DFT results

We ran RPBE//rev-vdW-DF2 on atomic O adsorbed on N-terminated ε-TaN(10-11) (remark: the same calculation in rev-vdW-DF2 missed its lab check) and found that its formation energy relative to H₂O(g) and H₂(g) is -1.91 eV. When the vacancy–Al complex (v_In–Al_Zn) in InGaZnO₄ [P2/m, monoclinic] (Ga and Zn ordered in rows, charge -1, spin 1/2, on the In site with 6 O at a mean 2.19 Å, about Cs symmetry, nucleus: In with 6 O at 2.10 to 2.28 Å, 2.22 Å from the atom with the most spin, mean of 2 alike) is calculated with HSE06 (remark: the isotropic part lacks core polarization), the ¹¹⁵In HFC tensor principal value closest to zero is -76.2 MHz, the ¹¹⁵In A-tensor principal component (middle in magnitude) is -77.2 MHz and the largest-magnitude principal component of the indium-115 hyperfine interaction is -83.1 MHz. When the decomposition of surface-bound N2H4 to surface-bound NH2NH and hydrogen adatom on Rh(211) is calculated with r2SCAN+rVV10//rev-vdW-DF2 (remark: the same calculation in rev-vdW-DF2 missed its lab check; the slab's lower magnetic state isn't used), the forward barrier E_a,fwd, referenced to the adsorbed reactant is 0.77 eV and the apparent activation energy relative to the gas-phase reactant is -1.20 eV. When the gas-phase reaction e + TiCl(NH₂)₂ → NH₂⁺ + TiCl(NH₂) + 2e is calculated with B2GP-PLYP-D3(BJ)//ωB97X-D3(BJ) (remark: not checked against measurements), the thermochemical threshold at 0 K is 15.11 eV. When Ti on W's site in WSi2 [I4/mmm] is calculated with r2SCAN (remark: not checked against measurements), the relative formation energy of Ti (most stable site = 0) under extreme W-rich conditions, at which a native defect forms at no energy cost is 2.67 eV, the relative formation energy of Ti (most stable site = 0) under extreme Si-rich conditions, at which a native defect forms at no energy cost is 0.00 eV and the formation energy relative to the most stable Ti site, at the midpoint of the chemical potential range is 0.00 eV. We ran HSE06-D3(BJ)//r2SCAN+rVV10 with a ωB97M-V cluster correction on the etch step (*Si)2(*SiH)Si(OH) + HF(g) → (*Si)(*SiH)SiF(OH) + *SiH (HF breaking the Si-Si back bond) on Si(100)(2×1) with two H atoms per dimer (one on each Si) (1.18 nm² surface cell) (remark: r2SCAN+rVV10 missed its lab check on barriers; a lower path may exist) and found that its intrinsic activation barrier (referenced to the adsorbed reactants) is 1.96 eV, its transition-state energy minus the sum of the isolated reactant energies is 1.47 eV and its reverse activation barrier is 2.28 eV. We ran r2SCAN on r2SCAN+rVV10 geometries on a vacuum-separated Hf₀.₅Zr₀.₅O₂ (011) slab containing 7 cation planes and constructed from the non-centrosymmetric orthorhombic structure (space group Pca2_1) (bare faces, alternately stacked Hf and Zr planes, polar direction parallel to c) (remark: not checked against measurements; includes the effect of the field from its faces' net charge; it may have no barrier to the lower form; only metastable) and found that its surface excess energy per unit area relative to the parent crystal, averaged over both sides is 1.788 J m-2 and its ΔE_tot w.r.t. the bulk P21/c phase is 652.2 meV per cation. When a vacancy of N in free-standing monolayer h-BN is calculated with dielectric-dependent range-separated hybrid r2SCAN (remark: such values missed their lab check), the (+/0) donor level above the valence band is 3.83 eV, the (+1/0) charge transition level relative to the vacuum level is -4.02 eV, the (0/-) acceptor level above the valence band is 6.13 eV and the (0/-1) charge transition level relative to the vacuum level is -1.71 eV. When the sublimation 1/2 Mn2(CO)10(s) → MnC5O5(g) (molecular crystal, space group C2/c, 2 formula units per primitive cell) is calculated with rev-vdW-DF2 (remark: this method missed its lab check on differences between like compounds; this functional's sublimation energies depend on the pseudopotentials), the sublimation energy at 0 K without ZPE is 127.9 kJ mol⁻¹ and the molar enthalpy of sublimation at T = 298 K is 121.5 kJ mol⁻¹. We ran ωB97M-V//ωB97X-D3(BJ) on the gas-phase dissociative ionization e⁻ + Co(allyl)(CO)2 → Co(CO)2⁺ + allyl + 2 e⁻ (remark: not checked against measurements) and found that its thermochemical threshold at 0 K is 9.03 eV. When an individual Ti atom on the (111) surface of Al is calculated with transition-state theory on r2SCAN+rVV10 (remark: this method missed its lab check on barriers; only a scale, as the barrier is under 3 kT), the per-path rate constant for hopping in the lowest-barrier direction at 400 °C is 2.8e+11 s⁻¹. We ran scalar-relativistic r2SCAN on an isolated pair of neutral O and Te atoms (lowest electronic state found, the interaction energy over the bare nuclei's repulsion) (remark: not checked against measurements) and found that its screening function Φ(R = 0.2 Å) is 0.257, its screening function Φ(R = 0.25 Å) is 0.198, its screening function Φ(R = 0.3 Å) is 0.156, its screening function Φ(R = 0.35 Å) is 0.127, its screening function Φ(R = 0.4 Å) is 0.105 and its screening function Φ(R = 0.45 Å) is 0.0863. We ran HSE06 on free-standing 2H-MoSe₂ monolayer with an adsorbed S atom and found that its thermodynamically stable charge state with the Fermi level at mid-gap is 0.00 e and its q of the only stable charge state is 0.00 e. When the reaction MoOF* → MoO* + F* on Mo(321) is calculated with RPBE//rev-vdW-DF2 (remark: this method puts whole depositions too far uphill), the reaction energy with each species adsorbed separately is -0.58 eV. When Ir(111): Ir(CH₃C(O)CC(CH₃)O)(CO)₂* -> Ir(CO)₂* + CH₃C(O)CC(CH₃)O* is calculated with RPBE//rev-vdW-DF2 (remark: this method puts whole depositions too far uphill), the reaction energy with each species adsorbed separately is -0.28 eV. We ran PBE0-D3(BJ)//ωB97X-D3(BJ) on dissociative electron capture by BrF yielding Br⁻ + F in the gas phase (remark: not checked against measurements) and found that its thermochemical threshold at 0 K is -0.80 eV. We ran PBEsol on LaIr₃Ge₂ [P6/mmm, hexagonal] (crystal structure from r2SCAN) and found that its v_F (Fermi-surface average) is 8.20 ×10⁵ m/s. When an O atom (in C9H10O3Ru; bonded to C, and to Ru of the surface) of reacted tricarbonyl(2,3-dimethylbutadiene)ruthenium (split into C8H10O2Ru (on Ru) and CO (on Ru)) on bare Ru(0001) (coverage 0.99 per nm²) is calculated with RPBE ΔSCF on r2SCAN+rVV10 geometries (remark: not checked against measurements; other products may be lower), the O 1s binding energy shift vs. C-bonded O in gaseous Ru(dmbd)(CO)₃ after adding the work function of the surface without the adsorbate is -3.48 eV. We ran RPBE//rev-vdW-DF2 on the reaction 16/3 Al3Sc(s) + Sc(Me-amd)3(g) → 4 Al4C3(s) + 1/3 ScH2(s) + 6 ScN(s) + 79/6 H2(g) (Me-amd: N,N'-dimethylacetamidinate) (remark: this method missed its lab check, putting depositions too far uphill) and found that its E_elec(products) − E_elec(reactants) is -6.69 eV, its reaction free energy at 200 °C with each gas at 1 bar is -15.34 eV, its reaction free energy at 300 °C with each gas at 1 bar is -16.46 eV and its reaction free energy at 400 °C with each gas at 1 bar is -17.62 eV. When C54 TiSi₂ with S substituted on Si sites at the (131) twin boundary (Si site, 2.7 Å from GB plane, Γ = 1/(0.73 nm²), axes a < b < c) is calculated with r2SCAN (remark: not checked against measurements), the solute segregation energy, referenced to a substitutional site in bulk TiSi₂ (negative values favour segregation) is 0.17 eV. We ran RPBE//rev-vdW-DF2 on the reaction CH3CH(C)NC(CH3)NCH(CH)CH3* → CH3CH(C)NC(CH3)N* + CH3CHCH* on Co(0001) and found that its forward barrier E_a,fwd, referenced to the adsorbed reactant is 1.17 eV. We ran transition-state theory on rev-vdW-DF2//r2SCAN+rVV10 on the reaction O-Mo(NtBu)2(NMe2)* + H2O → O-Mo(NtBu)2(OH)* + HNMe2 (co-reactant's ligand exchange; following O-H* + Mo(NtBu)2(NMe2)2 → O-Mo(NtBu)2(NMe2)* + HNMe2; the grafted Mo is bonded to one O of the surface) on α-cristobalite SiO2(101) with 4.9 single silanols per nm² (1.63 nm² cell) (remark: r2SCAN+rVV10 missed its lab check on barriers; the products lie above the transition state) and found that its log k (base 10, s⁻¹) referenced to the adsorbed state, T = 300 °C is 8.0 and its log k (base 10, s⁻¹) referenced to the adsorbed state, T = 400 °C is 8.6. When a vacancy of O in rutile SnO2 [P42/mnm] (in its lowest form at each charge) is calculated with DD-r2SCAN (remark: not checked against measurements), the relaxation volume ΔV_rel of the 0 charge state is -0.5 Å³, the slope of the defect formation energy versus biaxial strain in the (001) plane (tensile positive) for charge state 0 is 0 meV/% and the strain derivative of the defect formation energy under uniaxial tension along [100], charge state 0 is 0 meV/%. We ran scalar-relativistic CCSD(T) on the fluorine–argon neutral-atom pair in isolation (state: lowest found, energy reference: free atoms) (remark: not checked against measurements) and found that its interaction energy at a separation of 0.8 Å is 82.59 eV, its interaction energy at a separation of 0.9 Å is 49.19 eV, its interaction energy at a separation of 1 Å is 30.42 eV, its interaction energy at a separation of 1.1 Å is 19.64 eV, its interaction energy at a separation of 1.2 Å is 13.22 eV and its interaction energy at a separation of 1.3 Å is 9.108 eV. When the aqueous cleavage of the Si-C bond of SiF3-CH3 (a cluster model of a low-k organosilicate) by HF2⁻ (2 further explicit waters, etchant at 1 mol/L, associative path) is calculated with r2SCAN-D4/SMD//B3LYP-D4 (remark: this method missed its lab check), the ΔG of the reactant complex vs. separated reactants (25 °C) is 24.3 kJ mol⁻¹, the free energy of TS1 (Si–F formation with H transfer) relative to the isolated reactants at 25 °C is 29.0 kJ mol⁻¹, the G_rel of the 1st intermediate (adduct, T = 25 °C, referenced to separated reactants) is 8.2 kJ mol⁻¹, the Gibbs free energy of the second intermediate (adduct) relative to the separated reactants at 25 °C is 35.5 kJ mol⁻¹, the Gibbs energy of the third transition state relative to the separated reactants (Si-C breaks and H transfer, 25 °C) is 101.7 kJ/mol and the Gibbs free energy of the product complex relative to the separated reactants at 25 °C is -120.4 kJ mol⁻¹. We ran r2SCAN+rVV10 on one triplet O2 molecule in amorphous silicon oxycarbide with 9% C and no H (modelled as Si42C10O64) (at one cell's bottleneck, in a ring of 12 Si, 1 C and 11 O atoms, centred 2.94 Å from the nearest atom of the undisturbed glass, closest contact O to O 2.63 Å) (remark: the glass is a bond-switching model; the search can miss sites where the gas takes an electron or reacts; the barrier is only a lower bound for its path) and found that its length of the jump through the saddle point is 1.6 Å, its net displacement of the most displaced host atom in the barrier-crossing event is 0.0 Å, its energy barrier for that single jump from its higher-energy side at coarser settings is 0.25 eV and its ΔE‡ for that one hop from the deeper to the shallower site (coarser settings) is 0.26 eV. When an O atom (neighbours Ga at 1.81 Å (which has 4 O), Ga at 1.83 Å (4 O), In at 2.19 Å (6 O); 1.63 Å from the defect) at an O vacancy (charge +2; the missing O was bonded to 1 In and 3 Ga; nearest metals In at 2.0 Å, Ga at 2.3 Å, Ga at 2.5 Å, Ga at 2.6 Å and Ga at 2.9 Å) in amorphous In-Ga oxide (In:Ga = 1:1) is calculated with HSE06 ΔSCF on r2SCAN geometries (remark: not checked against measurements; a learned potential made the glass; without the cell's charged background, about 0.2 eV higher per unit of positive charge), the oxygen 1s core-level binding energy minus its mean value in the film without defects is 0.46 eV. We ran scalar-relativistic LDA on the hafnium–gold neutral-atom pair in isolation (state: lowest found, energy reference: free atoms) (remark: not checked against measurements) and found that its interaction energy at a separation of 0.45 Å is 7504.2 eV, its interaction energy at a separation of 0.5 Å is 5277.6 eV, its interaction energy at a separation of 0.6 Å is 2667.8 eV, its interaction energy at a separation of 0.7 Å is 1456.3 eV, its interaction energy at a separation of 0.8 Å is 830.4 eV and its interaction energy at a separation of 0.9 Å is 487.7 eV. When one Xe atom in organosilicate glass (SiCOH) with two methyl groups to three Si (modelled as Si27C18O45H54) is calculated with r2SCAN on r2SCAN+rVV10 geometries (remark: not checked against measurements; the glass is a bond-switching model), the solution energy E_sol at the lowest-energy site (gas-phase reference, negative = bound, median over 5 simulation cells) is 0.10 eV. We ran rev-vdW-DF2 on TaCp(CO) adsorbed on Al-terminated Al3Ta(110) (remark: this method missed its lab check) and found that its formation energy (reference phases: Ta(s), CH₄(g), H₂O(g), H₂(g)) is 5.65 eV. When the xenon–thallium neutral-atom pair in isolation (lowest electronic state found, classical scattering, repulsive part of the potential, Xe projectile on a stationary Tl target, lab-frame energy) is calculated with scalar-relativistic r2SCAN (remark: not checked against measurements), the nuclear stopping cross section at 164 eV is 493 eV Å², the nuclear stopping cross section at 493 eV is 953 eV Å², the nuclear stopping cross section at 1642 eV is 1850 eV Å² and the nuclear stopping cross section at 4927 eV is 3080 eV Å². We ran r2SCAN+rVV10 on the 180° domain wall on (11-20) in wurtzite Al0.875Sc0.125N (the armchair inversion boundary, one random arrangement of 240 sites) and found that its unit-cell parameter a in the single-domain state is 3.160 Å and its c-axis length of the single-domain crystal is 4.998 Å.